DFT results

1. Sc₄Zn₃Al [R3̄m, no. 166], (112̄0) surface, thickness t = 4.7 Å: HSE12 density of states N(E) averaged over approximately EF ± 0.2 eV 0.806 states/eV per atom
2. Sm2O2S [P-3m1]: DFT-PBEsol density of states N(E) averaged over approximately EF ± 0.2 eV 2.988 states/eV per atom, spin polarisation near the Fermi level 100 %, largest on-site spin moment 4.980 μB
3. Ca₂Sc₂Sb₂P [I4/mmm, no. 139], (100) surface, thickness t = 12.1 Å: SG4 density of states N(E) averaged over approximately EF ± 0.2 eV 0.674 states/eV per atom
4. Ag2CrO2 [P-3m1], (10-10) surface, 10.1 Å film: hybrid DFT (HSE06) density of states N(E) averaged over approximately EF ± 0.2 eV 0.108 states/eV per atom, spin polarisation near the Fermi level 61.01 %, largest on-site spin moment 2.601 μB
5. Pt₄Ag, (101) slab, thickness ≈ 10 Å, indexed as {531} in the underlying cubic cell, Rh substituted for the outermost Pt: BEEF-vdW density of states N(E) averaged over approximately EF ± 0.2 eV 1.473 states/eV per atom, spin polarisation near the Fermi level -2.61 %
6. Sc₆C₂Bi₃ [I4/mmm, no. 139], (101) surface, thickness t = 13.0 Å: DFT (r2SCAN) density of states N(E) averaged over approximately EF ± 0.2 eV 0.462 states/eV per atom
7. V₅Cr [P6₃/mmc, no. 194], (101̄0) surface, thickness t = 8.5 Å: hybrid DFT (HSE06) density of states N(E) averaged over approximately EF ± 0.2 eV 0.711 states/eV per atom
8. RuNi2Cu2Al5, (110) film, about 8 Å thick (on the ordered crystal's own axes), with In for the outermost Al: DFT-PBEsol density of states N(E) averaged over approximately EF ± 0.2 eV 0.494 states/eV per atom